Relaxed structures from a DFT study of these cases:
- a Si vacancy with added H near the interface of Si2N2O on Si(001)
- a Si vacancy near the interface of Si2N2O on Si(001)

They can include metastable forms and reference structures, such as a clean host or a free molecule. Learned potentials proposed many of the starting structures, and made any amorphous part.

A periodic cell (H9N50O25Si160, net moment 1 μB), relaxed in r2SCAN:
244
Lattice="11.5491 0 0 0 11.5491 0 -0.0578 0.2343 28.0609" pbc="T T T"
O 7.357 7.468 0.109
N 11.324 0.234 0.173
N 3.499 3.332 0.36
Si 9.49 3.911 0.717
Si 6.535 11.483 0.672
Si 1.38 0.333 0.893
Si 5.099 3.699 0.918
Si 5.892 7.626 0.867
Si 1.365 7.767 0.91
Si 9.698 0.098 0.986
Si 10.478 7.805 0.987
Si 2.073 4.022 1.14
Si 1.898 9.808 2.034
Si 5.814 1.809 2.1
Si 9.621 5.868 2.073
Si 5.96 9.642 2.092
Si 9.524 2.062 2.247
Si 5.583 5.705 2.183
Si 9.756 9.671 2.245
Si 1.672 2.085 2.41
Si 1.923 5.978 2.363
Si 7.643 5.809 3.436
Si 3.898 9.754 3.371
Si 3.808 1.914 3.479
Si 7.622 1.987 3.584
Si 11.474 5.768 3.588
Si 7.784 9.615 3.559
Si 0.092 9.744 3.607
Si 11.359 2.038 3.737
Si 3.826 5.924 3.687
Si 3.829 0.041 4.877
Si 3.834 3.876 4.863
Si 7.67 3.935 4.887
Si 7.679 7.7 4.895
Si 11.537 7.759 4.9
Si 3.868 7.893 4.905
Si 7.697 11.577 4.899
Si 11.511 0.07 5.003
Si 11.476 3.943 5.041
Si 5.758 0.055 6.246
Si 5.744 3.934 6.241
Si 1.926 0.065 6.285
Si 1.928 3.89 6.262
Si 9.54 3.932 6.325
Si 9.603 7.742 6.266
Si 1.925 7.779 6.258
Si 5.771 7.798 6.286
Si 9.575 11.589 6.322
Si 1.921 1.99 7.639
Si 5.763 2.004 7.597
Si 1.942 5.823 7.6
Si 5.738 5.84 7.626
Si 1.901 9.69 7.642
Si 9.577 1.99 7.65
Si 9.585 5.845 7.664
Si 5.767 9.716 7.651
Si 9.578 9.659 7.655
Si 3.848 2.015 8.977
Si 7.657 1.999 9.004
Si 11.524 1.995 8.977
Si 0.003 5.81 8.955
Si 3.827 5.815 9.002
Si 7.657 5.832 9.01
Si 3.833 9.702 9.005
Si 7.671 9.699 9.03
Si 11.523 9.677 8.994
Si 3.841 0.115 10.343
Si 0.008 7.72 10.312
Si 3.83 7.747 10.326
Si 11.519 11.625 10.33
Si 7.682 0.095 10.374
Si 3.817 3.898 10.397
Si 7.667 3.901 10.394
Si 11.523 3.91 10.356
Si 7.65 7.753 10.352
Si 9.62 7.721 11.631
Si 1.898 0.147 11.673
Si 9.62 0.099 11.721
Si 5.726 7.703 11.704
Si 1.921 7.765 11.689
Si 5.75 11.633 11.726
Si 1.867 3.925 11.755
Si 5.736 3.87 11.771
Si 9.613 3.886 11.754
Si 9.634 9.649 12.942
Si 1.911 9.752 12.948
Si 5.712 9.655 12.977
Si 1.829 2.011 13.141
Si 5.864 1.959 13.137
Si 5.749 5.792 13.115
Si 1.911 5.872 13.099
Si 9.582 5.85 13.053
Si 9.691 1.977 13.179
H 3.133 2.027 13.871
Si 7.68 9.526 14.206
Si 3.787 9.721 14.325
Si 0.007 9.829 14.277
Si 11.495 5.991 14.392
Si 7.764 1.919 14.531
Si 3.839 5.795 14.493
Si 7.684 5.759 14.463
Si 0.007 2.05 14.695
Si 7.68 11.349 15.598
Si 7.616 7.727 15.73
Si 3.776 7.812 15.724
Si -0.015 8.003 15.665
Si 7.821 3.877 15.903
Si 0.029 4.199 15.864
Si 11.461 11.501 15.935
Si 3.858 11.346 15.982
Si 3.808 4.2 16.228
Si 9.568 8.216 16.916
Si 5.898 10.645 16.933
Si 1.845 7.888 17.1
Si 5.671 8.144 17.065
Si 5.902 3.668 17.244
Si 9.386 11.117 17.172
Si 9.745 4.416 17.323
Si 1.833 11.114 17.272
Si 1.799 4.704 17.378
O 9.297 1.002 18.011
N 1.885 9.457 18
N 1.653 6.353 18.066
N 9.11 9.588 18.057
N 6.091 2.189 18.273
H 10.081 3.344 18.284
O 5.327 7.25 18.436
O 1.494 3.533 18.513
Si 9.772 6.582 18.481
N 1.927 0.673 18.611
N 6.33 4.687 18.645
Si 6.164 0.491 18.736
N 8.257 7.159 19.094
Si 1.73 2.221 19.425
Si 5.514 5.969 19.436
Si 8.861 1.453 19.496
Si 6.652 3.255 19.52
Si 8.297 8.853 19.484
N 4.856 11.218 19.612
Si 3.315 0.354 19.717
Si 1.099 6.581 19.718
N 11.001 7.051 19.682
Si 1.643 9.469 19.705
N 7.507 0.476 19.886
H 7.91 6.68 19.92
O 6.811 9.387 19.935
N 3.375 2.061 19.968
N 8.253 3.01 19.977
N 4.115 5.137 20.008
O 0.063 9.67 20.044
N 2.094 7.93 20.366
O 10.134 1.164 20.456
N 2.514 10.643 20.615
Si 4.123 3.415 20.674
Si 10.832 8.417 20.741
N 1.34 5.322 20.797
O 6.275 6.478 20.843
Si 5.51 10.014 20.754
N 0.812 2.494 20.946
O 5.715 3.114 20.857
N 9.213 8.796 20.957
Si 3.001 5.477 21.251
N 4.725 8.593 21.439
Si 7.496 0.34 21.602
Si 10.852 2.069 21.601
Si 8.439 3.268 21.692
O 10.05 3.498 21.796
Si 1.341 3.907 21.794
Si 3.074 8.137 21.824
N 3.058 3.882 21.884
N 6.027 11.138 21.994
H 7.697 4.443 22.127
Si 5.906 7.456 22.116
O -0.028 8.218 22.203
Si 2.419 10.787 22.289
N 8.714 10.983 22.351
N 8.039 1.776 22.5
N 3.052 6.586 22.527
Si 8.675 9.3 22.498
O 3.61 0.194 22.719
N 7.157 8.487 22.761
O 1.07 11.424 22.856
N 2.597 9.27 23.003
Si 5.13 0.329 23.222
N 10.752 1.427 23.225
Si 9.137 0.721 23.421
N 5.17 2.04 23.391
H 6.049 2.538 23.426
N 0.805 4.263 23.443
N 5.378 6.389 23.472
H 6.766 8.832 23.639
Si 11.094 8.084 23.761
Si 0.811 1.088 23.901
O 7.943 6.067 23.865
N 10.531 6.504 23.94
N 9.724 9.127 23.931
N 2.199 2.126 23.966
Si 3.772 5.976 23.999
Si 3.873 2.61 24.306
N 3.493 4.317 24.45
Si 11.315 5.106 24.428
Si 6.524 5.968 24.615
Si 1.888 3.679 24.675
Si 2.194 9.37 24.657
Si 9.207 5.947 24.822
N 5.396 11.354 24.817
N 0.876 8.227 24.858
N 8.513 11.569 24.914
N 9.868 4.356 25.015
H 1.785 10.707 24.966
H 5.205 10.408 25.122
O 6.549 4.464 25.222
Si 9.197 10.038 25.294
N 3.206 6.79 25.414
O 0.563 0.72 25.463
O 3.456 9.303 25.75
O 6.432 7.107 25.783
N 0.665 5.539 25.879
Si 1.509 6.989 25.881
N 4.123 2.076 25.974
Si 5.409 0.97 26.073
N 6.853 1.953 26.149
O 8.068 9.194 26.123
O 8.916 6.687 26.242
N 9.786 1.742 26.327
N 1.626 3.243 26.341
O 10.408 10.494 26.292
Si 8.249 0.983 26.374
Si 9.755 3.437 26.445
Si 10.971 0.482 26.55
Si 6.868 3.622 26.598
Si 7.698 7.703 26.61
Si 3.55 7.946 26.656
Si 2.936 2.433 27.147
Si 0.791 4.424 27.261
N 8.362 3.885 27.364
N 1.989 7.673 27.398
O 5.44 11.649 27.46
O 5.774 4.24 27.574
H 10.024 8.18 27.634
N 10.781 3.985 27.695
O 4.718 8.022 27.735
O 2.404 1.012 27.788
N 8.136 0.287 28.007

A periodic cell (H9N50O25Si160, charge -1), relaxed in r2SCAN:
244
Lattice="11.5491 0 0 0 11.5491 0 -0.0578 0.2343 28.0609" pbc="T T T"
O 7.352 7.474 0.101
N 11.326 0.233 0.166
N 3.502 3.334 0.357
Si 9.492 3.914 0.721
Si 6.536 11.487 0.673
Si 1.382 0.335 0.889
Si 5.101 3.701 0.922
Si 5.891 7.63 0.867
Si 1.367 7.77 0.91
Si 9.7 0.101 0.982
Si 10.481 7.808 0.988
Si 2.076 4.024 1.139
Si 1.905 9.812 2.033
Si 5.82 1.813 2.104
Si 9.628 5.871 2.076
Si 5.967 9.645 2.096
Si 9.53 2.064 2.248
Si 5.591 5.71 2.188
Si 9.761 9.677 2.244
Si 1.676 2.086 2.409
Si 1.93 5.981 2.363
Si 7.654 5.816 3.444
Si 3.904 9.76 3.374
Si 3.813 1.919 3.483
Si 7.631 1.992 3.59
Si 11.481 5.774 3.591
Si 7.795 9.621 3.564
Si 0.099 9.752 3.606
Si 11.365 2.043 3.739
Si 3.832 5.93 3.69
Si 3.838 0.046 4.882
Si 3.843 3.883 4.868
Si 7.684 3.94 4.895
Si 7.7 7.707 4.907
Si -0.003 7.767 4.9
Si 3.876 7.899 4.911
Si 7.71 11.583 4.908
Si 11.521 0.076 5.007
Si 11.486 3.948 5.044
Si 5.757 3.942 6.246
Si 1.934 0.071 6.291
Si 5.77 0.063 6.251
Si 1.937 3.896 6.268
Si 9.557 3.939 6.337
Si 1.929 7.787 6.26
Si 5.786 7.807 6.287
Si 9.628 7.752 6.286
Si 9.591 11.596 6.334
Si 1.937 1.997 7.647
Si 5.779 2.012 7.603
Si 1.948 5.833 7.602
Si 5.756 5.851 7.627
Si 1.907 9.695 7.647
Si 9.602 1.997 7.665
Si 9.61 5.848 7.684
Si 5.782 9.723 7.655
Si 9.604 9.672 7.679
Si 0.002 2.004 9.002
Si 3.864 2.025 8.984
Si 7.677 2.006 9.008
Si 0.029 5.806 8.987
Si 3.838 5.835 8.991
Si 7.674 5.839 9.018
Si 0.002 9.705 9.033
Si 3.842 9.707 8.999
Si 7.686 9.705 9.038
Si 3.862 0.11 10.335
Si 0.02 7.731 10.326
Si 3.837 7.759 10.327
Si 0.029 0.113 10.392
Si 7.706 0.1 10.377
Si 0.019 3.9 10.406
Si 3.841 3.929 10.38
Si 7.685 3.908 10.399
Si 7.653 7.758 10.364
Si 9.626 7.726 11.641
Si 5.769 0.103 11.71
Si 9.639 0.114 11.733
Si 5.725 7.701 11.717
Si 1.932 7.788 11.698
Si 1.984 0.231 11.751
Si 1.942 3.927 11.807
Si 5.747 3.867 11.758
Si 9.629 3.885 11.767
Si 9.64 9.658 12.95
Si 5.711 9.671 12.968
Si 1.93 9.784 12.95
Si 5.572 1.965 13.13
Si 5.721 5.781 13.126
Si 1.946 5.9 13.114
Si 9.583 5.851 13.062
Si 9.671 1.982 13.201
Si 2.15 2.087 13.283
Si 7.676 9.524 14.202
Si 3.796 9.698 14.337
Si 0.02 9.838 14.278
Si 11.508 5.986 14.386
Si 7.624 1.921 14.487
Si 7.67 5.743 14.455
Si 3.834 5.754 14.557
Si 0.099 2.069 14.682
H 3.959 1.173 15.584
Si 7.639 11.356 15.582
Si 7.609 7.714 15.719
Si 3.779 7.792 15.709
Si -0.006 8.001 15.658
Si 7.758 3.857 15.897
Si 0.04 4.199 15.867
Si 11.466 11.517 15.93
Si 3.652 3.918 16.048
Si 3.845 11.304 16.023
Si 9.565 8.219 16.896
Si 5.895 10.6 16.945
Si 1.855 7.872 17.099
Si 5.662 8.13 17.052
Si 9.367 11.125 17.143
Si 5.784 3.651 17.187
Si 9.72 4.402 17.286
Si 1.827 11.088 17.277
Si 1.845 4.69 17.354
O 9.276 1.005 17.994
N 1.874 9.438 18.008
N 9.098 9.593 18.04
N 1.665 6.346 18.067
N 6.051 2.167 18.246
H 10.062 3.352 18.271
O 5.312 7.257 18.438
O 1.487 3.544 18.523
Si 9.76 6.576 18.454
N 1.918 0.667 18.609
N 6.26 4.671 18.602
Si 6.144 0.479 18.719
N 8.248 7.16 19.076
Si 1.718 2.222 19.411
Si 5.483 5.959 19.413
Si 8.835 1.458 19.473
Si 6.613 3.248 19.471
Si 8.288 8.853 19.464
N 4.84 11.21 19.61
Si 3.3 0.35 19.713
Si 1.09 6.571 19.702
N 10.991 7.044 19.666
Si 1.633 9.458 19.704
N 7.489 0.472 19.874
N 8.216 3.013 19.949
H 7.892 6.677 19.896
O 6.804 9.38 19.939
N 3.356 2.054 19.976
N 4.089 5.14 20.013
O 0.056 9.666 20.051
O 10.106 1.174 20.441
N 2.082 7.921 20.372
N 2.504 10.637 20.616
Si 4.104 3.417 20.665
Si 10.822 8.405 20.728
Si 5.496 10.008 20.744
O 5.696 3.114 20.831
N 1.318 5.326 20.805
O 6.259 6.464 20.825
N 0.793 2.492 20.942
N 9.204 8.793 20.943
Si 2.98 5.476 21.255
N 4.714 8.586 21.438
Si 7.48 0.336 21.585
Si 10.828 2.077 21.583
Si 8.405 3.267 21.662
O 10.017 3.501 21.779
Si 1.324 3.904 21.785
Si 3.062 8.132 21.821
N 3.041 3.879 21.884
N 6.014 11.131 21.989
H 7.665 4.438 22.111
Si 5.899 7.445 22.096
O -0.043 8.204 22.195
Si 2.408 10.782 22.286
N 8.698 10.98 22.343
N 8.019 1.774 22.483
N 3.038 6.584 22.534
Si 8.665 9.296 22.481
N 7.153 8.472 22.749
O 3.597 11.731 22.74
O 1.058 11.419 22.854
N 2.584 9.265 23.001
Si 5.124 0.323 23.217
N 10.736 1.431 23.21
Si 9.12 0.725 23.403
N 5.161 2.035 23.383
H 6.037 2.538 23.395
N 0.792 4.258 23.444
N 5.372 6.382 23.464
H 6.762 8.811 23.628
Si 11.086 8.082 23.754
Si 0.795 1.092 23.885
O 7.94 6.062 23.863
N 10.525 6.503 23.944
N 9.716 9.128 23.921
N 2.189 2.123 23.963
Si 3.766 5.973 23.995
Si 3.865 2.607 24.296
N 3.486 4.314 24.448
Si 11.309 5.105 24.43
Si 6.518 5.969 24.608
Si 1.881 3.675 24.669
Si 2.186 9.369 24.653
Si 9.2 5.945 24.823
N 5.402 11.356 24.816
N 0.868 8.225 24.856
N 8.51 11.575 24.906
N 9.863 4.356 25.02
H 1.774 10.704 24.969
H 5.217 10.409 25.122
O 6.545 4.469 25.226
Si 9.192 10.042 25.281
O 0.551 0.724 25.45
N 3.203 6.787 25.415
O 3.451 9.301 25.746
O 6.426 7.114 25.773
N 0.658 5.542 25.882
Si 1.504 6.989 25.879
N 4.119 2.076 25.967
Si 5.409 0.974 26.069
N 6.852 1.958 26.148
O 8.063 9.199 26.114
O 8.908 6.69 26.24
N 9.783 1.744 26.329
N 1.625 3.245 26.339
O 10.4 10.496 26.285
Si 8.247 0.985 26.369
Si 9.753 3.438 26.448
Si 10.967 0.483 26.543
Si 6.868 3.626 26.6
Si 7.691 7.709 26.602
Si 3.547 7.946 26.653
Si 2.937 2.437 27.142
Si 0.791 4.425 27.26
N 8.362 3.888 27.368
N 1.986 7.676 27.395
O 5.441 11.657 27.46
O 5.775 4.244 27.577
H 10.027 8.181 27.635
N 10.782 3.985 27.697
O 4.713 8.024 27.736
O 2.404 1.015 27.783
N 8.136 0.289 28.004

A periodic cell (H9N50O25Si160, charge -2, net moment 1 μB), relaxed in r2SCAN:
244
Lattice="11.5491 0 0 0 11.5491 0 -0.0578 0.2343 28.0609" pbc="T T T"
O 7.352 7.477 0.101
N 11.326 0.233 0.164
N 3.501 3.332 0.353
Si 9.493 3.911 0.723
Si 6.534 11.487 0.673
Si 1.382 0.334 0.889
Si 5.099 3.698 0.922
Si 5.888 7.63 0.867
Si 1.366 7.768 0.911
Si 9.699 0.099 0.982
Si 10.48 7.806 0.99
Si 2.076 4.021 1.139
Si 1.903 9.811 2.034
Si 5.818 1.811 2.105
Si 9.626 5.868 2.077
Si 5.962 9.646 2.095
Si 9.528 2.061 2.25
Si 5.586 5.707 2.185
Si 9.759 9.675 2.245
Si 1.675 2.084 2.41
Si 1.927 5.978 2.363
Si 7.647 5.811 3.442
Si 3.901 9.758 3.378
Si 3.811 1.917 3.487
Si 7.628 1.989 3.591
Si 11.479 5.771 3.592
Si 7.789 9.619 3.564
Si 0.096 9.751 3.608
Si 11.364 2.041 3.741
Si 3.829 5.927 3.691
Si 3.835 0.044 4.887
Si 3.839 3.881 4.872
Si 7.678 3.938 4.897
Si 7.689 7.702 4.903
Si -0.007 7.765 4.902
Si 3.872 7.896 4.914
Si 7.705 11.58 4.91
Si 11.517 0.074 5.012
Si 11.482 3.947 5.047
Si 1.931 0.07 6.297
Si 5.766 0.06 6.258
Si 1.933 3.893 6.273
Si 5.752 3.938 6.252
Si 9.55 3.937 6.339
Si 9.616 7.747 6.278
Si 1.926 7.785 6.266
Si 5.78 7.802 6.293
Si 9.585 11.593 6.336
Si 5.772 2.008 7.611
Si 1.945 5.83 7.61
Si 5.748 5.846 7.636
Si 1.933 1.995 7.654
Si 9.593 1.996 7.669
Si 9.6 5.851 7.68
Si 1.903 9.693 7.654
Si 5.775 9.718 7.661
Si 9.589 9.661 7.672
Si -0.008 2 9.003
Si 3.859 2.021 8.996
Si 7.671 2.005 9.017
Si 0.016 5.802 8.984
Si 3.832 5.821 9.007
Si 7.67 5.835 9.022
Si -0.016 9.69 9.021
Si 3.839 9.71 9.012
Si 7.679 9.707 9.045
Si 0.015 7.723 10.327
Si 3.833 7.754 10.334
Si 0.008 0.09 10.371
Si 3.856 0.112 10.356
Si 7.684 0.1 10.391
Si 0.018 3.902 10.405
Si 3.836 3.916 10.406
Si 7.674 3.909 10.411
Si 7.646 7.757 10.367
Si 9.621 7.722 11.643
Si 5.761 0.146 11.745
Si 9.631 0.116 11.729
Si 1.942 0.22 11.727
Si 5.72 7.704 11.727
Si 1.928 7.767 11.707
Si 5.751 3.843 11.782
Si 1.922 3.885 11.816
Si 9.628 3.876 11.765
Si 9.634 9.659 12.947
Si 1.922 9.777 12.937
Si 5.706 9.687 12.964
Si 5.716 5.776 13.128
Si 9.583 5.844 13.061
Si 1.951 5.868 13.118
Si 5.542 1.986 13.219
Si 9.679 1.977 13.213
Si 2.131 2.031 13.28
Si 7.67 9.533 14.202
Si 3.787 9.702 14.33
Si 0.018 9.833 14.274
Si 11.51 5.976 14.384
Si 7.645 1.934 14.457
Si 7.669 5.744 14.455
Si 3.838 5.738 14.576
Si 0.091 2.063 14.651
H 3.914 1.187 15.567
Si 7.645 11.375 15.574
Si 7.606 7.72 15.714
Si 3.778 7.793 15.695
Si -0.006 7.994 15.652
Si 7.769 3.855 15.893
Si 0.056 4.187 15.862
Si 11.464 11.521 15.92
Si 3.831 11.316 16.006
Si 3.691 3.893 16.062
Si 9.565 8.22 16.89
Si 5.89 10.622 16.927
Si 5.658 8.142 17.044
Si 1.858 7.87 17.091
Si 9.37 11.126 17.134
Si 5.794 3.691 17.186
Si 9.733 4.405 17.276
Si 1.875 4.682 17.336
Si 1.825 11.088 17.266
O 9.287 1.003 17.996
N 1.872 9.437 18.005
N 9.102 9.595 18.041
N 1.673 6.346 18.061
N 6.059 2.185 18.251
H 10.062 3.362 18.276
Si 9.763 6.575 18.444
O 5.318 7.27 18.44
O 1.492 3.551 18.525
N 1.921 0.668 18.606
N 6.293 4.69 18.619
Si 6.147 0.494 18.708
N 8.255 7.16 19.079
Si 1.724 2.225 19.401
Si 5.495 5.971 19.411
Si 8.841 1.459 19.47
Si 6.625 3.259 19.473
Si 8.293 8.854 19.458
N 4.846 11.218 19.607
Si 3.304 0.354 19.703
Si 1.096 6.571 19.688
N 10.997 7.047 19.661
Si 1.637 9.46 19.698
N 7.493 0.476 19.871
H 7.906 6.677 19.901
O 6.811 9.383 19.944
N 3.36 2.057 19.975
N 8.226 3.013 19.957
N 4.1 5.147 20.012
O 0.063 9.67 20.061
O 10.108 1.174 20.447
N 2.087 7.923 20.369
N 2.511 10.639 20.613
Si 4.111 3.422 20.656
Si 10.827 8.403 20.722
Si 5.5 10.015 20.736
O 5.703 3.12 20.835
N 1.323 5.332 20.803
O 6.262 6.475 20.831
N 0.797 2.495 20.941
N 9.209 8.793 20.942
Si 2.986 5.481 21.248
N 4.717 8.597 21.441
Si 7.484 0.34 21.58
Si 10.834 2.08 21.581
Si 8.412 3.268 21.663
O 10.023 3.502 21.788
Si 1.33 3.909 21.777
Si 3.064 8.135 21.815
N 3.047 3.883 21.88
N 6.019 11.135 21.987
H 7.672 4.438 22.116
Si 5.901 7.456 22.096
O -0.041 8.198 22.194
Si 2.411 10.783 22.281
N 8.7 10.983 22.341
N 8.021 1.776 22.487
N 3.043 6.588 22.53
Si 8.669 9.298 22.476
N 7.157 8.478 22.754
O 3.6 11.726 22.75
O 1.062 11.421 22.853
N 2.581 9.266 22.998
Si 5.129 0.322 23.215
N 10.739 1.432 23.211
Si 9.123 0.726 23.401
N 5.165 2.034 23.385
H 6.037 2.543 23.372
N 0.797 4.263 23.442
N 5.374 6.389 23.466
H 6.765 8.826 23.629
Si 11.087 8.081 23.749
Si 0.797 1.093 23.883
O 7.941 6.064 23.865
N 10.525 6.502 23.946
N 9.72 9.129 23.918
N 2.192 2.124 23.961
Si 3.768 5.976 23.99
Si 3.867 2.608 24.292
N 3.49 4.316 24.446
Si 11.311 5.105 24.428
Si 6.519 5.972 24.608
Si 2.184 9.368 24.648
Si 1.884 3.677 24.664
Si 9.202 5.944 24.824
N 5.406 11.355 24.816
N 0.868 8.224 24.854
N 8.512 11.574 24.905
N 9.865 4.355 25.02
H 1.769 10.7 24.97
H 5.21 10.411 25.121
O 6.547 4.473 25.227
Si 9.196 10.042 25.278
O 0.553 0.726 25.449
N 3.202 6.786 25.414
O 3.451 9.301 25.741
O 6.429 7.115 25.775
N 0.656 5.544 25.884
Si 1.504 6.99 25.878
N 4.12 2.075 25.964
Si 5.41 0.975 26.066
N 6.854 1.958 26.145
O 8.07 9.198 26.114
O 8.909 6.688 26.242
N 9.783 1.743 26.327
N 1.626 3.247 26.334
O 10.405 10.496 26.281
Si 8.248 0.984 26.368
Si 9.754 3.437 26.448
Si 10.969 0.483 26.542
Si 6.869 3.625 26.598
Si 7.694 7.709 26.604
Si 3.546 7.946 26.651
Si 2.936 2.437 27.139
Si 0.791 4.425 27.26
N 8.363 3.887 27.367
N 1.986 7.677 27.394
O 5.44 11.659 27.457
O 5.775 4.24 27.576
H 10.027 8.181 27.636
N 10.783 3.982 27.696
O 4.713 8.025 27.731
O 2.401 1.015 27.779
N 8.135 0.288 28.002

A periodic cell (H9N50O25Si160, charge -3), relaxed in r2SCAN:
244
Lattice="11.5491 0 0 0 11.5491 0 -0.0578 0.2343 28.0609" pbc="T T T"
O 7.35 7.48 0.101
N 11.322 0.231 0.163
N 3.494 3.327 0.345
Si 9.488 3.911 0.726
Si 6.532 11.488 0.676
Si 1.378 0.331 0.891
Si 5.091 3.69 0.926
Si 5.886 7.627 0.87
Si 1.363 7.764 0.913
Si 9.695 0.098 0.985
Si 10.48 7.802 0.997
Si 2.073 4.018 1.138
Si 1.899 9.807 2.037
Si 5.815 1.807 2.109
Si 9.628 5.864 2.083
Si 5.956 9.647 2.093
Si 5.589 5.699 2.184
Si 9.527 2.061 2.252
Si 9.755 9.673 2.251
Si 1.674 2.082 2.412
Si 1.925 5.975 2.364
Si 7.644 5.811 3.44
Si 3.899 9.757 3.38
Si 3.809 1.917 3.491
Si 7.627 1.988 3.595
Si 11.479 5.774 3.6
Si 7.782 9.621 3.565
Si 0.095 9.748 3.616
Si 11.363 2.038 3.743
Si 3.831 5.925 3.691
Si 3.835 0.043 4.893
Si 3.838 3.881 4.879
Si 7.68 3.939 4.903
Si 7.681 7.702 4.905
Si -0.006 7.765 4.917
Si 3.872 7.894 4.919
Si 7.704 11.579 4.916
Si 11.52 0.073 5.018
Si 11.484 3.945 5.053
Si 1.934 0.069 6.308
Si 5.765 0.057 6.267
Si 1.934 3.893 6.285
Si 5.753 3.937 6.26
Si 9.552 3.937 6.347
Si 1.931 7.785 6.278
Si 5.775 7.8 6.307
Si 9.604 7.752 6.278
Si 9.588 11.591 6.342
Si 5.771 2.006 7.619
Si 1.947 5.831 7.623
Si 1.935 1.994 7.668
Si 9.605 1.992 7.677
Si 5.744 5.841 7.65
Si 9.605 5.859 7.679
Si 1.907 9.692 7.667
Si 5.767 9.718 7.678
Si 9.589 9.658 7.675
Si -0.002 1.995 9.023
Si 3.863 2.018 9.013
Si 7.677 2.003 9.018
Si 0.016 5.803 8.99
Si 3.829 5.808 9.033
Si 7.676 5.849 9.02
Si -0.017 9.683 9.026
Si 3.835 9.714 9.041
Si 7.68 9.705 9.052
Si 0.024 7.719 10.339
Si 3.83 0.122 10.392
Si 7.698 0.1 10.398
Si 0.049 3.908 10.415
Si 3.819 3.897 10.443
Si 7.713 3.921 10.395
Si 3.83 7.748 10.353
Si 7.646 7.761 10.385
Si 0.023 11.62 10.379
Si 9.648 0.107 11.734
Si 5.789 3.909 11.749
Si 5.717 7.719 11.748
Si 9.627 7.724 11.651
Si 1.93 7.752 11.732
Si 5.764 11.645 11.742
Si 1.919 0.224 11.778
Si 9.655 3.882 11.766
Si 1.914 3.817 11.88
Si 5.672 9.681 13.022
Si 9.638 9.656 12.96
Si 1.944 9.761 12.96
Si 5.892 2.01 13.128
Si 1.96 5.838 13.127
Si 9.597 5.847 13.068
Si 9.743 1.978 13.207
Si 5.726 5.794 13.152
Si 2.125 1.974 13.404
H 4.675 2.071 13.987
Si 7.67 9.545 14.21
Si 0.026 9.831 14.278
Si -0.026 5.974 14.396
Si 3.763 9.758 14.424
Si 7.803 1.931 14.522
Si 7.687 5.764 14.467
Si 3.844 5.73 14.593
Si 0.073 2.043 14.671
Si 7.627 11.365 15.608
Si 7.596 7.74 15.732
Si 3.787 7.791 15.683
Si 0.002 7.996 15.66
Si 3.765 11.636 15.824
Si 7.788 3.881 15.913
Si 0.055 4.177 15.864
Si 11.466 11.505 15.937
Si 3.698 3.858 16.051
Si 5.737 10.704 16.839
Si 9.569 8.221 16.892
Si 1.88 7.87 17.085
Si 5.637 8.18 17.053
Si 9.372 11.118 17.138
Si 5.794 3.691 17.188
Si 1.895 11.093 17.204
Si 9.748 4.413 17.291
Si 1.885 4.671 17.324
O 9.296 1.007 17.993
N 1.903 9.437 17.995
N 1.683 6.336 18.055
N 9.112 9.589 18.053
N 6.064 2.198 18.255
H 10.066 3.369 18.292
Si 9.766 6.577 18.445
O 5.312 7.282 18.449
O 1.503 3.546 18.523
N 1.935 0.655 18.594
N 6.297 4.698 18.621
Si 6.136 0.492 18.67
N 8.259 7.153 19.088
Si 1.734 2.209 19.383
Si 5.494 5.978 19.406
Si 8.836 1.457 19.461
Si 6.626 3.266 19.474
Si 8.295 8.849 19.456
N 4.852 11.213 19.6
Si 3.309 0.346 19.687
Si 1.103 6.569 19.676
N 11.004 7.049 19.658
Si 1.648 9.463 19.679
N 7.487 0.472 19.854
H 7.914 6.67 19.911
O 6.815 9.379 19.949
N 3.365 2.049 19.978
N 8.226 3.012 19.957
N 4.101 5.146 20.011
O 0.074 9.672 20.055
O 10.099 1.171 20.447
N 2.09 7.922 20.363
N 2.521 10.634 20.611
Si 4.111 3.419 20.65
Si 10.837 8.406 20.715
Si 5.5 10.016 20.725
O 5.704 3.126 20.838
N 1.323 5.331 20.798
O 6.26 6.473 20.835
N 0.798 2.489 20.932
N 9.217 8.791 20.941
Si 2.985 5.479 21.243
N 4.718 8.599 21.442
Si 7.481 0.338 21.563
Si 10.835 2.076 21.573
Si 8.414 3.265 21.659
O 10.026 3.498 21.788
Si 1.33 3.905 21.765
Si 3.064 8.134 21.807
N 3.046 3.881 21.876
N 6.018 11.134 21.982
H 7.678 4.436 22.116
Si 5.9 7.458 22.094
O -0.037 8.199 22.192
Si 2.414 10.779 22.275
N 8.695 10.981 22.335
N 8.018 1.773 22.48
N 3.044 6.586 22.526
Si 8.671 9.297 22.47
N 7.16 8.474 22.754
O 1.063 11.416 22.849
O 3.599 11.715 22.767
N 2.578 9.261 22.994
Si 5.132 0.317 23.213
N 10.737 1.426 23.205
Si 9.119 0.724 23.392
N 5.164 2.028 23.385
H 6.031 2.545 23.35
N 0.796 4.262 23.436
N 5.372 6.391 23.468
H 6.767 8.827 23.627
Si 11.088 8.081 23.745
Si 0.794 1.088 23.877
O 7.94 6.061 23.868
N 10.524 6.502 23.943
N 9.721 9.13 23.915
N 2.189 2.12 23.957
Si 3.766 5.974 23.986
Si 3.864 2.604 24.286
N 3.488 4.312 24.443
Si 11.311 5.104 24.424
Si 6.517 5.973 24.609
Si 2.185 9.365 24.643
Si 1.881 3.673 24.657
Si 9.203 5.945 24.824
N 5.414 11.352 24.815
N 0.867 8.222 24.853
N 8.513 11.574 24.901
N 9.864 4.356 25.019
H 1.768 10.696 24.968
H 5.209 10.41 25.121
O 6.54 4.475 25.23
Si 9.196 10.043 25.273
O 0.549 0.723 25.445
N 3.2 6.782 25.412
O 3.451 9.297 25.738
O 6.43 7.117 25.776
N 0.652 5.543 25.883
Si 1.502 6.988 25.878
N 4.114 2.069 25.959
Si 5.41 0.974 26.063
N 6.853 1.958 26.142
O 8.071 9.198 26.111
O 8.911 6.69 26.242
N 9.781 1.744 26.326
N 1.62 3.244 26.328
O 10.403 10.495 26.279
Si 8.247 0.983 26.364
Si 9.751 3.437 26.447
Si 10.967 0.483 26.54
Si 6.866 3.624 26.599
Si 7.695 7.711 26.604
Si 3.545 7.943 26.65
Si 2.93 2.433 27.134
Si 0.788 4.422 27.258
N 8.36 3.888 27.364
N 1.985 7.675 27.393
O 5.439 11.664 27.457
O 5.77 4.229 27.579
H 10.019 8.185 27.645
N 10.779 3.982 27.696
O 4.713 8.021 27.729
O 2.393 1.011 27.775
N 8.133 0.287 27.999
